Computed values

When I_C in 3C-CSi (defect charge +3, concentration 1e20 cm⁻³, carrier-phonon scattering not included) is calculated with r2SCAN + T-matrix and Boltzmann transport (remark: this method missed its lab check on dopants that give free carriers; the defect's scattering is probably a little low; may not be converged in the phonon mesh), the reduction of the lattice thermal conductivity at 300 K is 66 % and the added thermal resistivity at 300 K is 3.8 m K/kW.